First-principles data

Crystal  Space group  Case  Method  Remark  Result
F-terminated m-HfO$_2$(-111) (18.3 F nm⁻²)  -  surface Hf atom (bonded to 4 F and 4 O; 2.2 Å below the adsorbate-free surface's top heavy atom; one of 2 alike) beside intact adsorbed CoCp(CO)2, surface coverage 0.76 nm⁻²  PBEsol ΔSCF on r2SCAN+rVV10 geometries  its lab check passed, but had no case like this; the surface is metastable, as it has a lower form; a bond of the surface opens; less sure, as electrons probably drifted into a level that the hole pulls down; less sure for a transition metal in a compound  XPS chemical shift of Hf 4f7/2 from the substrate component 0.95 eV
alpha-quartz silica  P3$_2$21, no. 154  Ge$_\text{Si}$-Li$_\text{i}$, charge 0, spin 1/2, about C1 symmetry, nucleus: O with 1 Si at 1.60 Å and 1 Ge at 1.78 Å, 1.78 Å from the atom with the most spin  PBEsol on HSE06 geometries  this charge is never the stable one  ¹⁷O isotropic hyperfine coupling constant -71.6 MHz; uniaxial hyperfine constant b of the oxygen-17 nucleus (A∥ = a + 2b) -11.5 MHz; ¹⁷O NQCC -5.51 MHz; local spin population from Voronoi analysis 0.073 electrons
sapphire (aluminum oxide)  -  Y$_\text{Al}$-H$_\text{i}$, charge 0, spin 1/2, about C1 symmetry, nucleus: O with 4 Al at 1.85 to 1.98 Å and 1 H at 2.06 Å, 2.06 Å from the atom with the most spin  PBEsol on HSE06 geometries  this charge is never the stable one  ¹⁷O isotropic hyperfine coupling constant -36.2 MHz; uniaxial hyperfine constant b of the oxygen-17 nucleus (A∥ = a + 2b) -9.08 MHz; ¹⁷O NQCC 2.06 MHz; local spin population from Voronoi analysis 0.053 electrons
Si2H6 adsorbed on Si-terminated C54-TiSi2(111) precovered with 3.9 (Cp) per nm²  -  periodic surface cell of 1.82 square nanometres  rev-vdW-DF2  the layer has a lower arrangement that the search missed  q$_{ads}$ (Bader) -0.01 e; ΔΦ (after minus before adsorption) 0.05 eV; highest adsorbate normal-mode frequency (harmonic approximation) 2181 cm⁻¹
non-crystalline In–Ga–Zn oxide with [In]:[Ga]:[Zn] = 1:3:2  -  Zn atom (bonded to 5 O; 3.79 Å from the defect) at an O vacancy holding one H (charge -1; as H on metal; the missing O was bonded to 2 In, 1 Ga and 1 Zn; nearest metals Ga at 2.1 Å, In at 2.2 Å, Zn at 2.2 Å, In at 2.4 Å and Zn at 3.2 Å)  r2SCAN  such values missed their lab check; a learned potential made the glass; it may ionize in a larger cell; metals trap two of the electrons, and in HSE06 such forms are almost never as stable as charge +1  C_Q(⁶⁷Zn) 26.3 MHz; electric field gradient asymmetry parameter 0.35
formation of Cu(SiF$_2$I) from CuI and SiF$_2$ via gas-phase insertion  -  -  transition-state theory with Eckart tunneling on PBE0-D3(BJ)//ωB97X-D3(BJ)  the same calculation in ωB97M-V missed its lab check on rates; in ωB97M-V at 300 °C it's limited by collisions, so only an upper bound; part of the path wasn't followed, so the barrier may be higher; overstated, as the saddle lies below the reactants; may be far slower at low pressure  log10(k$_∞$/cm³ molecule⁻¹ s⁻¹) at 100 °C -9.5; log10(k$_∞$/cm³ molecule⁻¹ s⁻¹) at 200 °C -9.4; log10(k$_∞$/cm³ molecule⁻¹ s⁻¹) at 300 °C -9.4; log10(k$_∞$/cm³ molecule⁻¹ s⁻¹) at 400 °C -9.4
the reaction Mo(PF3)2* → Mo(PF3)* + PF3* on Mo/Si-terminated tetragonal MoSi2(110)  -  -  r2SCAN+rVV10//rev-vdW-DF2  the same calculation in rev-vdW-DF2 missed its lab check; a ligand is bound by another atom than usual; no saddle was found on the path  peak energy of the proposed reaction pathway with respect to the adsorbed reactant 0.15 eV
indium zinc oxide (amorphous, 5 In per 1 Zn)  -  O atom (bonded to 2 In and 1 Zn; 3.86 Å from the defect) at two interstitial H from a split H2 (charge 0; as one H on metal and a hydroxyl; the metals nearest to either H are In at 1.8 Å, Zn at 2.3 Å, Zn at 2.4 Å, In at 2.8 Å and In at 2.8 Å)  LAK on r2SCAN geometries  such values missed their lab check; a learned potential made the glass  ¹⁷O quadrupole coupling constant (C_Q) 4.22 MHz